Formula; Space group; System; Functional; Remark; Result
MnCd3Te4 (manganese cadmium telluride); P-43m, No. 215; -; DFT (r2SCAN); not the ground state; calculated band gap 1.13 eV
ZrSn3S8 (zirconium tin sulfide); R-3m, No. 166; -; DFT (PBEsol); -; incompressibility 39 GPa
SnPbSeTe; C2, No. 5; -; rMS-RPBEl; -; ΔH_f -0.33 eV/atom
CsAlC2S3O3; P1, No. 1; -; DFT (r2SCAN); doubtful; electron effective mass m* 2.18 m0
LaNiZn intermetallic; P4/nmm, No. 129; in the unit cell of LaNiAl; optB88-vdW; doubtful: a control may not isolate what it is meant to, or may not be quite as described; electronic density of states near the Fermi level (within about 0.2 eV) 0.907 states/eV per atom
Heusler TiNi2Ga; Fm-3m, No. 225; -; DFT (PBEsol); -; "electronic density of states near the Fermi level (within about 0.2 eV) 0.832 states/eV per atom; mean carrier speed at the Fermi energy 2.755 10⁵ m/s"
CuNb2Sb3 (copper niobium antimonide); P-4m2, No. 115; -; PET-OMAD-S (machine-learned potential); -; "elastic stiffness constant C44 77.64 GPa; Poisson's ratio (Voigt–Reuss–Hill average) 0.266; v_L (polycrystal) 4.978 km s⁻¹; transverse acoustic velocity v_T in polycrystalline form 2.812 km s⁻¹; elastic Debye temperature θ_D 347.2 K"
CsAlF4 (cesium tetrafluoroaluminate); P4/mmm, No. 123; -; hybrid DFT (HSE06); -; lowest optical phonon frequency at Γ (imaginary shown as negative) 78.88 cm^-1
BeAg2GeTe3Se; P1, No. 1; -; DD-RSH-CAM; -; calculated band gap 1.35 eV
YAgPb2S4; P2/m; -; hybrid DFT (HSE06); -; ΔH_f -0.98 eV/atom
SrLiZn intermetallic; P4/nmm, No. 129; in the unit cell of SrMgZn; DFT (PBEsol); -; electronic density of states near the Fermi level (within about 0.2 eV) 0.827 states/eV per atom
GaBrI2; C2/m, No. 12; under 3 GPa pressure; r2SCAN+D3(BJ); -; lowest optical phonon frequency at Γ (imaginary shown as negative) 33.51 cm^-1
Mn3Co intermetallic; Pm-3m, No. 221; -; RPA@PBEsol; doubtful: it includes the strain energy of another functional's geometry; ΔH_f 0.07 eV/atom
RhPtCu4 intermetallic; P4/mmm, No. 123; -; BEEF-vdW; -; ΔH_f -0.02 eV/atom
ordered MgBr0.5I1.5; Pm, No. 6; ε = +3% along [010], all other strain components zero; r2SCAN+rVV10; -; calculated minimum vertical band gap 4.085 eV
MoPd4 intermetallic; R-3m, No. 166; biaxial ε_∥ = +1.5%, (0001) plane; DFT (PBEsol); -; lowest optical phonon frequency at Γ (imaginary shown as negative) 59.69 cm^-1
1T-platinum diselenide; -; -; HSE06+D3(BJ); doubtful: it relaxed to a cell whose proportions differ from the given one's by over 8%; lowest optical phonon frequency at Γ (imaginary shown as negative) 188.7 cm^-1
TiZr3Mo2C3 (titanium zirconium molybdenum carbide); P3m1, No. 156; -; DFT (PBEsol); -; ΔH_f -0.46 eV/atom
Ca3MgSc2Ag6 intermetallic; I4mm, No. 107; -; DFT (r2SCAN); -; ΔH_f -0.25 eV/atom
Ti3Sn2S5Se5; P3m1; -; HSE12; doubtful; calculated band gap 0.52 eV
ordered In0.5Ga0.5At3; C2, No. 5; -; BEEF-vdW; doubtful; harmonic average of the effective mass of holes over crystal directions 1.213 m0
Sr2K3TlO4; Cm; -; HSE06+D3(BJ); -; volume per atom 19.9 Å3/atom
SrGa2O4 (strontium gallate); P2_1, No. 4; -; DFT (PBEsol); -; "lowest optical phonon frequency at Γ (imaginary shown as negative) 64.48 cm^-1; direction-averaged optical dielectric constant 3.451; n_∞ (orientational average) 1.858"
Mn3Ni intermetallic; Pm-3m, No. 221; -; r2SCAN+rVV10; doubtful; ΔH_f 0.37 eV/atom